We ran PET-OMat-S (machine-learned potential) on a Se substitutional on Sb in Ba2HgSbBi (#36) (1 out of 6) and found that its substitution energy is -1.52 eV.
When Fe substituting for Ni (next to 2 Cr, 8 Ni and 2 Sb) in CrNi6Sb (P4/mmm) (1 in 24) is calculated with GGA-PBEsol (remark: doubtful), the substitution energy is 0.03 eV.
We ran HSE on a Si substitutional on In (site 3 of 3) in In6AlP7 (#5) (1 out of 12) (remark: doubtful: it includes the strain energy of another functional's geometry) and found that its substitution energy is 1.68 eV.
We ran r²SCAN on a Sr substitutional on Ba in cubic double perovskite Ba2ZnReO6 (1 out of 8) and found that its substitution energy is 0.08 eV.
When an Ag substitutional on Al in MgAl2O4 (#141) (1 out of 8) is calculated with GGA-PBEsol, the substitution energy is 8.81 eV.
We ran MACE-MPA-0 (machine-learned potential) on a Pb substitutional on Sr (10-fold site) in SrRuO3 (#20) (1 out of 8) and found that its substitution energy is 4.00 eV.
When a Cu substitutional on Pd (site 2 of 3) in Y2Pd4GaSn3 (#21) (1 out of 12) is calculated with GGA-PBEsol, the substitution energy is 0.82 eV.
When a Pb substitutional on Sn in LiScPdSn (#216) (1 out of 8) is calculated with GGA-PBEsol, the substitution energy is 0.79 eV.
We ran HSE on B substituting for Ge in GeCu2O4 (C2/c) (1 in 4) (remark: doubtful: it includes the strain energy of another functional's geometry) and found that its substitution energy is 1.81 eV.
When a Hg substitutional on Cd (next to 2 S and 2 Se) in Cd3ZnS3Se (#38) (1 out of 12) is calculated with HSE, the substitution energy is 1.01 eV.
When a Sr substitutional on K in KAs2 (#12) (1 out of 12) is calculated with SOGGA (remark: doubtful: it includes the strain energy of another functional's geometry), the substitution energy is -0.20 eV.
When an As substitutional on Ge (site 2 of 6) in PbSi5Ge6 (#156) (1 out of 18) is calculated with r²SCAN, the substitution energy is -0.11 eV.
We ran r2SCAN+D3(BJ) on a Zn substitutional on Ga (site 2 of 4) in Ga4Al4TeSe7 (#156) (1 out of 16) and found that its substitution energy is 0.91 eV.
When a Hf substitutional on vanadium in L10 VRh (1 out of 16) is calculated with r²SCAN (remark: doubtful: it includes the strain energy of another functional's geometry), the substitution energy is -0.78 eV.
When Si substituting for P in Cd3PI3 (Pm) (1 in 4) is calculated with PET-OMat-S (machine-learned potential), the substitution energy is 1.55 eV.
When a Br substitutional on Te in La2NTe (#66) (1 out of 8) is calculated with LDA (remark: doubtful: it includes the strain energy of another functional's geometry), the substitution energy is -0.55 eV.
We ran MACE-MPA-0+D3(BJ) (machine-learned potential) on a H substitutional on O (site 1 of 2) in MgAl2TiO6 (#146) (1 out of 24) and found that its substitution energy is 4.59 eV.
We ran rVV10 on Hf substituting for Ta in Ta3Ni (Pm-3n) (1 in 24) (remark: doubtful: it includes the strain energy of another functional's geometry) and found that its substitution energy is -0.08 eV.
We ran GGA-PBEsol on Si substituting for O (3-fold site) in monoclinic ZrO2 (P21/c) (1 in 16) and found that its substitution energy is 8.89 eV.
When Ta substituting for Y in Y2Al3Si2 (C2/m) (1 in 8) is calculated with GGA-PBEsol, the substitution energy is 1.96 eV.
We ran GGA-PBEsol on an Al substitutional on Mn in ilmenite-type NaMnCl3 (1 out of 6) and found that its substitution energy is 0.11 eV.
We ran r²SCAN on a Ga substitutional on Al in Y3ZnAl2 (#123) (1 out of 8) and found that its substitution energy is -0.37 eV.
When an As substitutional on Te in Ag2In2Se3Te (#5) (1 out of 4) is calculated with r2SCAN+rVV10, the substitution energy is 1.17 eV.
We ran GGA-PBEsol on Ga substituting for Zn (site 4 of 4) in HgZn2Te3 (Pm) (1 in 8) and found that its substitution energy is 0.82 eV.